DFT results

Measurements on unstrained La2O3 (P-3m1) find an electronic permittivity of 4 (from refractive index squared) and a refractive index of 2. r²SCAN predicts that hexagonal La2O3 [P-3m1] (-4.5% biaxial strain in the (11-20) plane, other dimensions held) has a direction-averaged optical dielectric constant of 4.639 and a static refractive index n(0) averaged over directions of 2.154.
PBE+D3(BJ) gives monoclinic ordered InSe$_{0.5}$S$_{0.5}$ [Pm, monoclinic] (uniaxial strain ∥ [100]: -3%) (remark: doubtful) a direction-averaged optical dielectric constant of 7.746 and a static refractive index n(0) averaged over directions of 2.783.
Measurements on GaN (zinc blende, F-43m) at ambient pressure find an electronic permittivity of 5.35 (single crystal, 300 K). GGA-PBE predicts that β-gallium(III) nitride (pressure: 3 GPa) has a direction-averaged optical dielectric constant of 6.005.
GGA-PBE predicts that orthorhombic ordered Ge$_{0.5}$Sn$_{0.5}$O$_{2}$ [Cmmm, orthorhombic] (remark: doubtful) has a direction-averaged optical dielectric constant of 4.869 and a static refractive index n(0) averaged over directions of 2.207.